Computed values

compound & space group & case & theory & remark & result \\
\hline
hexagonal Mo₂W₅C₇ & P6̄m2 & substitutional Zr on the W site (site 1 of 3), 6.67% Zr doping & DFT-r2SCAN & - & density of states within about 0.4 eV of the Fermi level 0.222 states/eV per atom \\
SnTiO3 & P-1 & Pb substituting for Sn, 1 in 6 & DFT (LDA) & doubtful: it includes the strain energy of another functional's geometry & substitution energy -0.08 eV \\
La3PSe2 & Immm & (001) surface, 12.8 Å film & DFT-HSE06 & - & work function 2.39 eV \\
(100)-oriented tetragonal Bi₂Mn₂Ba surface & I4/mmm & 4.5 Å thick & PBEsol+DMFT & not the ground state & largest lasting moment of a d shell in the paramagnet 3.759 μB; largest instantaneous moment of a d shell 3.853 μB \\
hexagonal Ir₆MoV & P6̄m2 & neutral vacant Ir site (site 1 of 2), pure-element reservoirs, 24-atom supercell & DFT (LDA) & doubtful: it includes the strain energy of another functional's geometry & formation energy 3.71 eV \\
LiTiP2O7 & P21 & neutral Ti vacancy, 44-atom cell, from the pure elements & MS-PBEl & doubtful: it includes the strain energy of another functional's geometry & formation energy 4.55 eV \\
hexagonal Al₃PtMg₃Ge₂ & P6̄2m & substitutional Pb on the Ge site, 1 out of 6 & DFT-HSE06 & - & substitution energy 0.99 eV \\
kieserite-type H₂MnSeO₅ & - & neutral antisite Mn on the Se sublattice, simulation box of 36 atoms & DFT-r2SCAN & not the ground state & mean outward shift of the defect site's first shell of neighbours 0.038 Å; largest shift of a host atom 0.136 Å \\
CdIn4P4Se & R3m & (11-20) surface, 4.2 Å film & DFT-r2SCAN & - & mean distance to the nearest neighbour 2.486 Å; distance between the film's outermost nuclei 2.584 Å; shortest distance between two atoms 2.474 Å \\
cubic Ga₄Ru₄Ba₃ & I4̄3m & - & DFT-PBEsol & - & bulk modulus 76 GPa \\
hexagonal PdCo₃ & P6₃/mmc & - & MACE-MPA-0 (machine-learned potential) & without LO-TO splitting & highest zone-center phonon 225 cm-1 \\
MgScPt & Pnma & (001) surface, 12.4 Å film & DFT-HSE06 & doubtful: it includes the strain energy of another functional's geometry & surface energy 1.30 J/m2 \\
monoclinic TiY₅N₆ & C2/m & - & DFT-HSE06 & - & density of states within about 0.4 eV of the Fermi level 0.134 states/eV per atom \\
monoclinic AlIn₅As₆ & C2 & substitutional Zn on the Al site, 1 out of 4 & PET-OMAD-S+D3(BJ) (machine-learned potential) & - & substitution energy 0.75 eV \\
orthorhombic Ca₂Sr₂S₃O & Imm2 & - & DFT-PBEsol & - & hole mass (harmonic mean over directions) 0.775 m_e; highest zone-centre vibration of the computed cell 317.1 cm⁻¹ \\
monoclinic SnWS₄ & Cm & nanosheet, 4L & r²SCAN+rVV10 & doubtful: the result may have an error that comes from the set-up or the analysis & work function 6.03 eV \\